With r2SCAN, we obtain for Cd3Pd (Pm-3m) a density of states N(E) averaged over approximately E_F ± 0.4 eV of 0.307 states/eV per atom.

With r2SCAN, we obtain for Cl substituting for P (site 7 of 8) in YTh3P8 (Pm) (1 in 16) a density of states N(E) averaged over approximately E_F ± 0.4 eV of 0.147 states/eV per atom.

Calculations on Al7Cu (C2/m) with PBEsol yield a density of states N(E) averaged over approximately E_F ± 0.4 eV of 0.375 states/eV per atom.

Calculations on Al4Ag3 (I4/mmm) with LDA (remark: doubtful) yield a density of states N(E) averaged over approximately E_F ± 0.4 eV of 0.304 states/eV per atom.

With revPBE, we obtain for ordered Hf0.5Zr0.5C (R-3m) a density of states N(E) averaged over approximately E_F ± 0.4 eV of 0.151 states/eV per atom.

With PBE, we obtain for an Ag dopant on a Cu site in Sn3CuAu2 (P63/mcm) (16.7% Ag substitution) a density of states N(E) averaged over approximately E_F ± 0.4 eV of 0.368 states/eV per atom.

With PBE, we obtain for TaVCaSrO6 (Pmmm) a density of states N(E) averaged over approximately E_F ± 0.4 eV of 0.232 states/eV per atom, a spin polarisation in the vicinity of the Fermi level of 67.28 % and a largest atomic spin magnetic moment of 1.652 Bohr magnetons.

With r2SCAN, we obtain for Ni substituting for Fe in LaFe4P12 (Im-3) (25% Ni) (remark: doubtful) a density of states N(E) averaged over approximately E_F ± 0.4 eV of 0.218 states/eV per atom.